Computed values

Task: estimate the r²SCAN result for GaIrMg (I4mm, No. 107) (ε$_{biax}$ = +2% in the (001) plane, all other strains zero).
Answer: DOS near E$_{F}$ (about ±0.2 eV) 0.434 states/eV per atom, ⟨v$_{F}$⟩ 3.430 10⁵ m/s, strain energy per atom 12.04 meV per atom and average in-plane normal stress (+ tensile, − compressive) 5.923 GPa

Q: What does rSCAN give for Ni$_{3}$SbSn$_{2}$ (P6/mmm, No. 191) (remark: doubtful: it includes the strain energy of another functional's geometry)?
A: The ΔH$_{f}$ is -0.13 eV per atom.

Q: What does HSE give for Mn2Ge2STe3 (R3m) (remark: not the ground state)?
A: The average volume per atom is 24.3 A^3/atom.

Task: estimate the r2SCAN+D3(BJ) result for KMg$_{2}$RbSb$_{2}$ (P4mm, No. 99).
Answer: highest Γ-point phonon frequency of the simulation cell 277.7 cm⁻¹

Q: What does PET-OMAD-S (machine-learned potential) give for Ni3N (P6322)?
A: The average volume per atom is 9.5 A^3/atom.

Experiment gives unstrained AlCoMn2 (inverse Heusler, F-43m) a saturation moment per atom of 0.5 μB.
Task: estimate the HSE result for AlCoMn$_{2}$ (F-43m, No. 216) (under uniaxial strain of +1% in the [001] direction, other dimensions fixed).
Answer: net magnetic moment μ 2.02 μB per atom

Q: What does HSE06+D3 give for Br$_{2}$ClIn (C2, No. 5)?
A: The average bond length from Cl to its 2 closest atoms is 2.553 Å and the average bond length from Br to its 2 closest atoms is 2.677 Å.

Q: What does HSE give for CuPtSr (P-6m2, No. 187) (remark: doubtful: it includes the strain energy of another functional's geometry)?
A: The ΔH$_{f}$ is -0.51 eV per atom.

Task: estimate the optB88-vdW result for CHfNNb (I4$_{1}$md, No. 109).
Answer: average volume per atom 11.6 A^3/atom

Task: estimate the HSE result for Ba$_{2}$H$_{6}$Mg (P-3m1, No. 164) (cell parameters taken from Sr$_{2}$MgH$_{6}$).
Answer: computed bandgap energy 3.82 eV

Task: estimate the r²SCAN result for AgPS (Pnma, No. 62) (biaxially strained by +1.2% in the (001) plane).
Answer: distance from phosphorus to the furthest atom in its first coordination sphere 2.413 Å and lattice strain Δd/d$_{0}$ of the (001) planes -1.229 %

Q: What does GGA-PBEsol give for AlGa$_{3}$N$_{2}$Sb$_{2}$ (Pmm2, No. 25) (remark: without LO-TO splitting)?
A: The highest-frequency Γ mode without LO–TO splitting is 699 cm⁻¹.